Simulation summary

Formula  Symmetry  System  Theory  Result  experiment
Sn5C4O  Immm  -  r2SCAN-L  density of states within about 0.2 eV of the Fermi energy 0.143 states/eV per atom  -
magnesium cadmium mercury selenide Mg₃Cd₂HgSe₆  P3m1, no. 156  -  HSE  calculated electronic band gap 1.61 eV  -
MnFe₃PtNi₃ intermetallic  Imm2, no. 44  -  PET-OMat-S (machine-learned potential)  formation energy from the elements -0.10 eV per atom  -
CsIF6  R-3m  -  PET-MAD-S 1.6 (machine-learned potential)  elastic tensor component C44 6.57 GPa; νH 0.303; longitudinal wave velocity of the polycrystalline aggregate 2.335 km/s; S-wave velocity of the polycrystalline material 1.242 km/s; elastic Debye temperature θD 153.0 K  -
Pt1 S2 Se2 Ti1  P3̄m1, no. 164  on the lattice of TiSnS2Se2  rVV10  K0 19 GPa  -
Cl1 La2 N1 O1  P3m1, no. 156  on the lattice of Ac2NOCl  GGA-PBEsol  elastic tensor component C33 48.01 GPa; elastic tensor component C44 16.99 GPa; νH 0.237; longitudinal wave velocity of the polycrystalline aggregate 3.514 km/s; S-wave velocity of the polycrystalline material 2.062 km/s; elastic Debye temperature θD 240.7 K  -
strontium hafnium nickel oxide Sr₂HfNiO₆  P4/mmm, no. 123  -2.25% biaxial strain in the (110) plane  GGA-PBEsol  atomic volume 12.0 A^3/atom  -
Ag1 Ga1 P2 Se6  P3̄1c, no. 163  -  HSE06+D3  calculated electronic band gap 1.51 eV  Ag1 Ga1 P2 Se6 (β, trigonal): band gap = 1.91 eV
vanadium molybdenum silicide VMo₅Si₂  P4̄m2, no. 115  -  MACE-MPA-0 (machine-learned potential)  formation energy from the elements -0.37 eV per atom  -
lead zinc selenide Pb₅ZnSe₆  C2/m, no. 12  +2% uniaxial strain along [001]  evGW0@PBEsol  calculated electronic band gap 0.79 eV  -
Pb4Sn2S3Te3  P3m1  -  r²SCAN  formation energy from the elements -0.49 eV per atom  -
uranium hafnium oxide UHf₂O₆  C2/m, no. 12  -  MACE-MPA-0 (machine-learned potential)  G_VRH 53.53 GPa; isotropic Young's modulus in the Voigt–Reuss–Hill (VRH) scheme 142.5 GPa; νH 0.331; longitudinal wave velocity of the polycrystalline aggregate 4.898 km/s; S-wave velocity of the polycrystalline material 2.462 km/s; elastic Debye temperature θD 337.6 K  -
TaNbRu₂Ni₄ intermetallic  Pmm2, no. 25  -  MACE-MPA-0 (machine-learned potential)  minimum optical phonon frequency ω_min at the Γ point (imaginary modes negative) 112.0 1/cm  -
Al1 In2 N2 P1  P3m1, no. 156  +3.38% shear strain between [11-20] and [1-100]  SevenNet-l3i5 (machine-learned potential)  strain energy 1.990 meV/atom; shear stress σs 1.140 GPa  -
Ga1 S4 Sb3 Te2  Cm, no. 8  -  GGA-PBEsol  atomic volume 31.2 A^3/atom  -
Rh₄PdNi intermetallic  Amm2, no. 38  -  r²SCAN  theoretical density 11.60 g/cm³; mean NN distance 2.665 Å; lattice parameter along the a axis 4.327 Å; lattice parameter b 2.710 Å; unit-cell parameter c 14.08 Å; mean bond length between the Rh site and its 12 nearest neighbours 2.693 Å  -